orthorhombic Hg4ZnSe2Te3 (Imm2) | PET-MAD-S 1.6 (machine-learned potential) | volume: 32 Å³ per atom
trigonal InAl5As3Sb3 (P3m1), silicon-on-indium substitution (Si_In), 1/4 substitution | DFT (r2SCAN) | substitution energy: 1.6 eV
rhombohedral InAl3PAs3 (R3m), (11-20)-oriented surface, film 6.1 angstroms in thickness | hybrid DFT (HSE06) | calculated smallest direct gap: 1.112 eV
cubic VMo (Pm-3m) | r²SCAN+rVV10 (remark: doubtful: it includes the strain energy of another functional's geometry) | energy of formation: -0.1 eV per atom
tetragonal Ti5IrGa2 (I4/mmm) | hybrid DFT (HSE06) | density of states within about 0.4 eV of the Fermi level: 0.512 states/eV per atom
tetragonal Sr2Ti2O5 (P4/mmm), neutral vacancy on the titanium sublattice (V_Ti), cell size N_atoms = 36 | DFT (r2SCAN) | density of states within about 0.4 eV of the Fermi level: 0.316 states/eV per atom
monoclinic TiGeN2O (Cc) | HISS | calculated band gap: 4.6 eV
tetragonal Zr2Ge (I4/mcm) | MACE-MPA-0 (machine-learned potential) | elastic constant C44: 87.14 GPa | Poisson's ratio (Hill average): 0.233 | longitudinal speed of sound in a polycrystal: 5.519 km/s | transverse speed of sound in a polycrystal: 3.255 km/s | elastic Debye temperature: 394.6 K
triclinic Ta2W2S7Te (P1) | r²SCAN+D3(BJ) | lattice constant a: 3.235 Å | lattice constant b: 5.717 Å | lattice constant c: 13.11 Å
orthorhombic TaMoTe4 (Pmn21) | r²SCAN+D3(BJ) | lattice constant a: 3.540 Å | lattice constant b: 6.493 Å | lattice constant c: 13.49 Å | density: 8.432 g/cm³ | mean distance to the nearest neighbour: 2.759 Å | mean spacing of the layers: 6.745 Å
elpasolite cesium sodium bismuth chloride, selenium-on-chlorine substitution (Se_Cl), 1/18 substitution | DFT (r2SCAN) | lattice constant a: 10.92 Å | mean distance from the doped site to its 2 nearest neighbours: 2.854 Å | change in volume per atom: 1.124 %
tetragonal Co2NiAl5 (I4mm) | DFT (r2SCAN) | lattice constant a: 4.002 Å | lattice constant c: 12.36 Å | density: 5.228 g/cm³ | mean distance to the nearest neighbour: 2.478 Å | shortest distance between two atoms: 2.440 Å
cubic TaFe (Pm-3m), (110)-oriented surface, film 4.3 angstroms in thickness | hybrid DFT (HSE06) | calculated band gap: 0.0 eV
orthorhombic Sr2CaGa2Ge2 (Immm), neutral vacancy on the calcium sublattice (V_Ca), cell size N_atoms = 35 | HSE12s | density of states within about 0.4 eV of the Fermi level: 0.218 states/eV per atom
rhombohedral CaBi2ZrO6 (R3), neutral vacancy on the oxygen sublattice (V_O) (2-fold site), cell size N_atoms = 30 | DD-r²SCANH+SOC | calculated widest gap near the Fermi level: 2.648 eV | calculated gap between filled and empty levels: 2.648 eV
hexagonal YbCuBi (P63mc), (10-10)-oriented surface, film 7.9 angstroms in thickness | DFT (PBEsol) | work function: 4.2 eV
TiBi2 (Fddd) | DFT (PBEsol) | density of states within about 0.4 eV of the Fermi level: 0.593 states/eV per atom | shear modulus (Hill average): 42.67 GPa | Young's modulus (Hill average): 109.1 GPa | Poisson's ratio (Hill average): 0.279 | longitudinal speed of sound in a polycrystal: 3.563 km/s | transverse speed of sound in a polycrystal: 1.973 km/s
indium(III) antimonide-IV (Cmcm) | DFT (PBEsol) | lattice constant a: 6.022 Å | lattice constant b: 6.235 Å | lattice constant c: 17.28 Å | density: 7.266 g/cm³ | mean distance to the nearest neighbour: 2.994 Å | shortest distance between two atoms: 2.956 Å [experimental value: InSb (cubic, F-43m): density = 5.78 g/cm³]
rhombohedral Au6Zn8Sn (R-3), gallium-on-zinc substitution (Ga_Zn) (6-fold site), 1/16 substitution | BEEF-vdW (remark: doubtful) | density of states within about 0.4 eV of the Fermi level: 0.246 states/eV per atom
orthorhombic BaCuGe3 (Fmm2) | hybrid DFT (HSE06) | density of states within about 0.4 eV of the Fermi level: 0.194 states/eV per atom
rutile ruthenium(IV) oxide, zirconium-on-ruthenium substitution (Zr_Ru), Zr doping level: 12.5% | SCAN | density of states within about 0.4 eV of the Fermi level: 0.575 states/eV per atom
Zn2AgF5 (Cmcm) | DFT (LDA) | volume: 12 Å³ per atom
tetragonal MgScCo4B4 (P4/mmm), neutral boron on the cobalt site (B_Co), cell size N_atoms = 40 | DFT (PBEsol) | density of states within about 0.4 eV of the Fermi level: 0.475 states/eV per atom
tetragonal Y4SnBi2 (I-42d), lead-on-tin substitution (Pb_Sn), 1/4 substitution | hybrid DFT (HSE06) | substitution energy: 0.4 eV
tetragonal Zn4S2SeTe (I-4), antimony-on-selenium substitution (Sb_Se), 1/5 substitution | GAM | net spin moment of the cell: 0.996 μB | largest spin moment on one atom: 0.210 μB
ZrCr6P4 (P-6m2), neutral C interstitial, 33-atom cell | DFT (LDA) | density of states within about 0.4 eV of the Fermi level: 0.958 states/eV per atom | spin polarisation near the Fermi level: 23.91 % | net spin moment of the cell: 11.51 μB | largest spin moment on one atom: 1.171 μB
cotunnite hafnia | hybrid DFT (HSE06) | calculated band gap: 5.0 eV [experimental value: HfO2 (phase not stated): band gap = 5.65 eV (300 K)]
Hf2Nb2CN3 (P2/m), (110) surface, 8.0 Å film | hybrid DFT (HSE06) | work function: 3.7 eV
orthorhombic Pd3Au2Cu3 (Pmmm), platinum-on-palladium substitution (Pt_Pd) (site 2 of 3), 1/12 substitution | DFT (r2SCAN) | substitution energy: 0.1 eV
Ag2TeS2Se (Cmc21), (010) surface, 12.6 Å film | DFT (LDA) (remark: doubtful: it includes the strain energy of another functional's geometry) | surface energy: 0.1 J/m²
hexagonal GdPdCd (P-62m), yttrium-on-gadolinium substitution (Y_Gd), Y doping level: 11.1% | DFT (PBEsol) | density of states within about 0.4 eV of the Fermi level: 0.952 states/eV per atom | spin polarisation near the Fermi level: -27.25 % | net spin moment of the cell: 57.34 μB | largest spin moment on one atom: 7.019 μB
monoclinic Sr2CrNbO6 (C2/m) | PBEsol+DMFT (remark: not the ground state) | largest lasting moment of a d shell in the paramagnet: 2.873 μB | largest instantaneous moment of a d shell: 3.035 μB